Computed values

- YSc2Al (P4mm, No. 99), substitutional Pb impurity at the Al site (Pb_Al), 1 in 8: PET-OMat-S (machine-learned potential) substitution energy 0.1 eV
- SrMg6Al2 (P4/mmm, No. 123), neutral N interstitial (N_i), 72-atom cell, from the pure elements: r2SCAN meta-GGA defect formation energy -1.1 eV